Simulation summary

DFT-HSE06 gives Ca3 Mg1 Mo4 O16 (C2) (+3% shear strain between [001] and [010]) a theoretical E_g^dir of 4.310 eV.

DFT-r2SCAN predicts that P1 Sr1 (C2/m) has a min. NN distance for Sr of 2.945 Å.

DFT-r2SCAN gives Cs2Ca2PAs (P4mm) a volume per atom of 36.1 A^3/atom.

HSEsol+SOC predicts that Ti2W5 (C2/m) has a theoretical bandgap energy of 0.00 eV.

PET-OMat-S (machine-learned potential) gives B2 Co2 La1 O3 Y2 (I4/mmm) (+0.5% biaxial strain in the (001) plane) a volume per atom of 12.7 A^3/atom.

DFT-r2SCAN gives Ga1 Ti1 Zn1 Zr1 (I-4m2) (-2.4% biaxial strain in the (001) plane) a length of lattice vector a of 4.078 Å, a unit-cell parameter c of 7.985 Å, a theoretical density of 6.856 g/cm3, an average nearest-neighbor distance ⟨d_NN⟩ of 2.854 Å, a smallest first-neighbour distance of gallium of 2.854 Å and a distance from Ga to its farthest first-shell neighbor of 2.884 Å.

SevenNet-l3i5 (machine-learned potential) predicts that As2 Ga2 Sr1 (R-3m) has a softest optical mode frequency at q = 0 (negative if unstable) of 58.26 cm^-1.

DFT-HSE06 predicts that Cs1 Na2 Sb1 Se4 (I-42m) (-0.8% uniaxial strain along [100]) has a unit-cell parameter c of 9.326 Å, a theoretical density of 3.734 g/cm3, an average nearest-neighbor distance ⟨d_NN⟩ of 2.740 Å, a smallest first-neighbour distance of selenium of 2.477 Å, a distance from Se to its farthest first-shell neighbor of 2.477 Å and an average strain perpendicular to the loading direction of 0.280 %.